DFT results

A Ru_i center in Zn4SeS3 (P-43m, no. 215) (ordered alloy) was studied in DD-RSH-CAM, where its distance from the Ru atom to its nearest neighbour, S (charge +2) equals 2.56 Å, its distance from the Ru atom to its nearest neighbour, S (charge +1) equals 2.56 Å and its distance from the Ru atom to its nearest neighbour, Zn (charge 0) equals 2.54 Å.